YNiZn2 (Cmcm) was studied in DFT-r2SCAN, where its occupation n_4d per Y atom equals 2.6, its centre of gravity of the occupied Y 4d states with respect to the Fermi energy equals -2.40 eV, its occupation n_3d per Ni atom equals 9.0, its centre of gravity of the occupied Ni 3d states with respect to the Fermi energy equals -1.84 eV, its occupation n_3d per Zn atom equals 9.9 and its centre of gravity of the occupied Zn 3d states with respect to the Fermi energy equals -7.32 eV.
Within DFT-r2SCAN, ZrNiZnAl (F-43m) is found to have an occupation n_4d per Zr atom of 3.5, a centre of gravity of the occupied Zr 4d states with respect to the Fermi energy of -2.95 eV, an occupation n_3d per Ni atom of 8.9, a centre of gravity of the occupied Ni 3d states with respect to the Fermi energy of -2.31 eV, an occupation n_3d per Zn atom of 9.9 and a centre of gravity of the occupied Zn 3d states with respect to the Fermi energy of -8.28 eV.